hexagonal Zr2TaNbN4 (P-6m2, No. 187) was studied in PET-OMat-S (machine-learned potential), where its formation energy equals -1.43 eV per atom.
hexagonal ordered Zr0.5Ti0.5N (P-6m2, No. 187) (+0.75% biaxial strain in the (0001) plane) was studied in DFT-LDA, where its volume equals 10.4 Å³ per atom.
orthorhombic ordered GaP0.25As0.75 (Pmm2, No. 25) was studied in TPSS, where its mean electron effective mass equals 0.06 electron masses. In experiments on GaP0.25As0.75 (alloy, F-43m), the electron mass is 0.15 m_e (5.7e+18 carriers per cm³, 300 K, n-type, reflectivity and Faraday rotation).
ThCr2Si2-type BaCo2As2 was studied in PET-OMat-S (machine-learned potential), where its formation energy equals -0.61 eV per atom.
Within DFT (PBEsol), orthorhombic barium monogermanide (Cmcm, No. 63) is found to have a density of states within about 0.2 eV of the Fermi level of 0.322 states/eV per atom and a mean Fermi velocity of 3.307 10⁵ m/s.
Within DFT (PBE), rhombohedral ordered Ga1.5Al0.5O3 (R3, No. 146) (+1.6% biaxial strain in the (0001) plane) is found to have a mean electron effective mass of 0.27 electron masses.
Li2ZnTaO4 (P-6m2) was studied in PET-OMat-S (machine-learned potential), where its bulk modulus equals 119 GPa.
tetragonal ordered Hf0.5Zr0.5O2 (P-4m2, No. 115) (-2.25% biaxial strain in the (001) plane) was studied in GW (G0W0 from PBE), where its computed band gap equals 6.01 eV.